{"formula": "SiH2I2* on bixbyite In2O3(111) fluorinated with 3.4 bridging F per nm²", "case": "coverage 0.56 × 10¹⁴ cm⁻², molecular state", "xc": "r2SCAN+rVV10", "remark": "partly dissociated, with a bond stretched by over 18%; at best metastable, as a reacted form is lower in r2SCAN+rVV10; a bond of the surface opens", "shortest I-In bond length between adsorbate and surface [Å]": 2.86, "shortest Si-F bond length between adsorbate and surface [Å]": 1.61, "largest adsorption-induced change in I-Si bond length [Å]": 0.474, "largest adsorption-induced change in Si-H bond length [Å]": -0.012}